DFT results

| crystal | case | method | remark | E$_{TS}$ − E$_{IS}$, with the adsorbed reactant as initial state [eV] |
|---|---|---|---|---|
| the reaction Rh(EtCp)(cod)* → Rh(cyclo[C(CHCH3)CHCHCHCH])(cod)* + H* on Rh(211) precovered with 7.9 O per nm² | 1.78 nm² cell, cod: 1,5-cyclooctadiene | optB88-vdW//rev-vdW-DF2 | the same calculation in rev-vdW-DF2 missed its lab check on clean surfaces' barriers; the barrier may be too high, as the path starts above the reactants' lowest state; the surface itself rearranges; the layer rearranges into a higher form than its reference, and a lower one may exist | 1.52 |